Computed values

formula	symmetry	system	method	result
BiSb₃Te₆	R3m	(0001)-plane biaxial strain: -3%	PBE+D3(BJ)	energy difference ΔE with respect to the unstrained lattice 13.75 meV per atom; mean in-plane stress (negative in compression) -2.193 GPa
ZrTi2VC4	Pmmm	-3.6% biaxial strain in the (001) plane	PET-MAD-S 1.6 (machine-learned potential)	energy difference ΔE with respect to the unstrained lattice 49.30 meV per atom; mean in-plane stress (negative in compression) -21.86 GPa
α-quartz BeF2	P3121	+0.75% shear strain between [11-20] and [0001]	MACE-MPA-0+D3(BJ) (machine-learned potential)	energy difference ΔE with respect to the unstrained lattice 0.069 meV per atom; shear stress component 0.249 GPa
magnesium silicon arsenide	R-3m	(0001)-plane biaxial strain: +3%	MACE-MPA-0 (machine-learned potential)	energy difference ΔE with respect to the unstrained lattice 13.17 meV per atom; mean in-plane stress (negative in compression) 3.490 GPa